Q: What does harmonic transition-state theory on optB88-vdW//rev-vdW-DF2 give for Ru(CH2CHCHCH2)(CO)3(a) → Ru(CH2CHCHCH2)(CO)2(a) + CO(a) on Ru(0001) precovered with 1.9 × 10¹⁴ CH2CHCHCH2/cm² (lateral cell area: 1.59 nm²) (remark: the same calculation in rev-vdW-DF2 missed its lab check on clean surfaces' barriers; may be too fast, as any rise to the separated fragments isn't counted)?
A: The log10 of the reactive sticking probability at 300 °C, assuming no blocking by the layer is 0.0.

Q: What does harmonic transition-state theory on r2SCAN+rVV10//rev-vdW-DF2 give for the reaction Mo((CH3)3CN)2(N(CH3)2)2* → Mo(CH3C(CH2)(CH3)N)((CH3)3CN)(N(CH3)2)2* + H* on Mo(321) precovered with 1.8 (CH3)3CN per nm² (lateral cell area: 1.67 nm²) (remark: the same calculation in rev-vdW-DF2 missed its lab check on clean surfaces' barriers; may be too fast, as any rise to the separated fragments isn't counted)?
A: The log10 of the reactive sticking probability at 300 °C, assuming no blocking by the layer is 0.0.

Task: estimate the harmonic transition-state theory on r2SCAN+rVV10//rev-vdW-DF2 result for the reaction HI* → H* + I* on Rh(111) precovered with 1.9 (Cp) per nm² (lateral cell area: 1.57 nm²) (remark: the same calculation in rev-vdW-DF2 missed its lab check on clean surfaces' barriers; any barrier to entering the layer is left out; the saddle is mainly another motion than the bond's breaking; the slab's lower magnetic state isn't used).
Answer: log10 of the reactive sticking probability at 300 °C, assuming no blocking by the layer 0.0